[r²SCAN] Ti3BeB5 in Cmcm, orthorhombic: phonon-limited resistivity at 300 K along the best direction in r2SCAN = 7.36 μΩ cm
[HSE06] CuBeO2 in P42/mmc, tetragonal, temperature: 300: share of the heat-carrying phonons' scattering that is by four-phonon collisions at 300 K by the Boltzmann equation in HSE06 = 3.5 %, free path beyond which half of the heat is carried at 300 K by the Boltzmann equation in HSE06 = 67.5 nm
[r²SCAN+U] Cu3Mg2TaO6 in P63/mcm, hexagonal: shear modulus = 49 GPa, Young's modulus = 131 GPa
[HSE06] AlSi4C4N in R3m: calculated least direct gap = 3.48 eV, density = 3.24 g/cm³, energy above competing phases = 28 meV/atom
[r²SCAN+rVV10] Cu2Ag2Sn in R-3m, rhombohedral: net moment = 0.00 μB/atom
[G0W0 from r²SCAN (with r²SCAN's spin-orbit coupling added)] Ge2N2Te in Cmc21, orthorhombic: calculated least direct gap by G0W0 with spin-orbit coupling = 2.20 eV, calculated excess of the least direct gap over the band gap by G0W0 with spin-orbit coupling = 0.42 eV
[r²SCAN] KNaScInO4 in P21/m, monoclinic: density = 4.55 g/cm³, cohesive energy = 4.90 eV/atom
[r²SCAN+U] MgNi2O4 in P2/m, monoclinic: bulk modulus = 152 GPa